DFT results

Crystal & Space group & Case & Method & Energy quantum of the softest of the three localised nitrogen vibrations with the host held fixed [meV] & N LVM energy (middle of 3 modes, fixed host) [meV] & Highest N vibrational frequency ħω in the rigid-lattice approximation [meV] \\
\hline
cubic W & Im-3m, No. 229 & interstitial N atom, most favorable position, N 6-fold coordinated by W & DFT-r2SCAN & 46 & 46 & 115 \\